Formula	System	Theory	Remark	Result
one Sn atom on a free-standing 1H-WSe2 monolayer with an Se tetravacancy, two adjacent sites vacant in both the top and bottom faces	most stable binding configuration	r2SCAN+rVV10	-	atom–sheet distance, measured from the sheet's mid-plane 2.32 angstrom; Bader charge of Sn 0.43 e; Hirshfeld atomic spin moment, Sn 0.00 μB; total spin moment of the cell 0.0 μB; minimum Sn–W separation 2.83 angstrom
one Ca atom on substrate-free monolayer 1H-MoTe2 with one vacant Mo site	activated state for permeation through the membrane	r2SCAN+rVV10	-	atom–sheet distance, measured from the sheet's mid-plane 2.31 angstrom; Bader charge of Ca 1.41 e; Hirshfeld atomic spin moment, Ca 0.00 μB; total spin moment of the cell 0.0 μB; minimum Ca–Te separation 2.80 angstrom; distortion energy of the sheet 2.09 eV
one V atom on a free-standing 1H-MoSe2 monolayer with an Se tetravacancy, two adjacent sites vacant in both the top and bottom faces	activated state for permeation through the membrane	r2SCAN+rVV10	-	atom–sheet distance, measured from the sheet's mid-plane 1.66 angstrom; Bader charge of V 0.95 e; Hirshfeld atomic spin moment, V 1.72 μB; total spin moment of the cell 1 μB; minimum V–Mo separation 2.41 angstrom; minimum V–Se separation 2.55 angstrom
isolated Br atom on free-standing pristine single-layer 1H-WS2	in the landing configuration	r2SCAN+rVV10	-	distance along the surface normal from the sheet mid-plane 4.16 angstrom; Bader charge on Br -0.25 e; local magnetic moment of Br (PAW sphere) 0.43 μB; minimum guest-to-sheet bromine–sulfur distance r_min 2.65 angstrom; largest atomic shift in the 2D host lattice 0.04 angstrom; M_tot (spin) 1 μB
one F atom on free-standing graphene with a divacancy rebuilt as three pentagons and three heptagons	in the landing configuration	r2SCAN+rVV10	-	distance along the surface normal from the sheet mid-plane 1.65 angstrom; Bader charge on F -0.61 e; local magnetic moment of F (PAW sphere) 0.00 μB; minimum guest-to-sheet fluorine–carbon distance r_min 1.45 angstrom; largest atomic shift in the 2D host lattice 0.34 angstrom; M_tot (spin) 0.00 μB
single Br atom on free-standing graphene with a divacancy whose 4 edge carbons are substituted by O	in the landing configuration	r2SCAN+rVV10	-	distance along the surface normal from the sheet mid-plane 2.72 angstrom; Bader charge on Br -0.57 e; local magnetic moment of Br (PAW sphere) 0.00 μB; minimum guest-to-sheet bromine–carbon distance r_min 2.61 angstrom; largest atomic shift in the 2D host lattice 0.14 angstrom; M_tot (spin) 0.00 μB
one Sc atom on substrate-free monolayer 1H-MoTe2 with one vacant Mo site	in its adsorbed configuration	r2SCAN+rVV10	this method missed its lab check	atom–sheet distance, measured from the sheet's mid-plane 3.07 angstrom
isolated Ca atom on free-standing monolayer 1H-MoS2 with one Re-for-Mo substitution	in its adsorbed configuration	r2SCAN+rVV10	this method missed its lab check	atom–sheet distance, measured from the sheet's mid-plane 3.32 angstrom
Cr single atom on free-standing 1L 1H-MoS2 with an opposite-face S divacancy at minimum separation, at 4% biaxial tensile strain	activated state for permeation through the membrane	r2SCAN+rVV10	-	atom–sheet distance, measured from the sheet's mid-plane 0.00 angstrom; Bader charge of Cr 0.29 e; Hirshfeld atomic spin moment, Cr 3.03 μB; total spin moment of the cell 2 μB; minimum Cr–Mo separation 2.36 angstrom; distortion energy of the sheet 1.83 eV
one Nb atom on free-standing monolayer 1H-MoS2 with Nb in place of one Mo	in its adsorbed configuration	r2SCAN+rVV10	this method missed its lab check	atom–sheet distance, measured from the sheet's mid-plane 3.04 angstrom
one V atom on free-standing monolayer 1H-MoTe2 with two Te vacancies, one in each face and as close as they can be	at the transition state for passing through	r2SCAN+rVV10	-	atom–sheet distance, measured from the sheet's mid-plane 1.75 angstrom; Bader charge of V 0.74 e; Hirshfeld atomic spin moment, V 2.06 μB; total spin moment of the cell 1 μB; minimum V–Mo separation 2.32 angstrom; minimum V–Te separation 2.73 angstrom
single Ta adatom on free-standing monolayer h-BN with one B monovacancy under 2% biaxial tensile strain	in its adsorbed configuration	r2SCAN+rVV10	this method missed its lab check	atom–sheet distance, measured from the sheet's mid-plane 1.17 angstrom
isolated Pt atom on suspended defect-free single-layer 2H-WSe2, strained 6% biaxially in tension	in its adsorbed configuration	r2SCAN+rVV10	this method missed its lab check	atom–sheet distance, measured from the sheet's mid-plane 0.96 angstrom
one H atom on free-standing monolayer h-BN with a single B vacancy	where it lands	r2SCAN+rVV10	-	distance along the surface normal from the sheet mid-plane 0.36 angstrom; Bader charge on H 0.49 e; local magnetic moment of H (PAW sphere) 0.00 μB; minimum guest-to-sheet hydrogen–nitrogen distance r_min 1.01 angstrom; largest atomic shift in the 2D host lattice 0.71 angstrom; M_tot (spin) 0.00 μB
one Nb atom on substrate-free monolayer 1H-MoTe2 with one vacant Mo site	activated state for permeation through the membrane	r2SCAN+rVV10	-	atom–sheet distance, measured from the sheet's mid-plane 2.14 angstrom; Bader charge of Nb 0.99 e; Hirshfeld atomic spin moment, Nb 1.93 μB; total spin moment of the cell 3 μB; minimum Nb–Te separation 2.61 angstrom; distortion energy of the sheet 1.52 eV
one C atom on free-standing graphene with a six-atom hole (one ring) whose 6 rim atoms each carry one H	at a site where it displaces an atom of the sheet	r2SCAN+rVV10	bonds of the sheet break open	distance along the surface normal from the sheet mid-plane 0.00 angstrom; lateral distance from the defect center 1.58 angstrom; minimum guest-to-sheet carbon–hydrogen distance r_min 1.10 angstrom; shortest distance from the guest C to the sheet's C 1.58 Å
one O atom on free-standing monolayer h-BN, four-atom hole around one B (that B and its three neighbours removed)	in the landing configuration	r2SCAN+rVV10	-	distance along the surface normal from the sheet mid-plane 0.01 angstrom; Bader charge on O -1.61 e; local magnetic moment of O (PAW sphere) 0.00 μB; minimum guest-to-sheet oxygen–boron distance r_min 1.37 angstrom; largest atomic shift in the 2D host lattice 0.22 angstrom; M_tot (spin) 0.00 μB
isolated V atom on free-standing monolayer 1H-MoS2 with one Re-for-Mo substitution	in its adsorbed configuration	r2SCAN+rVV10	this method missed its lab check	atom–sheet distance, measured from the sheet's mid-plane 2.76 angstrom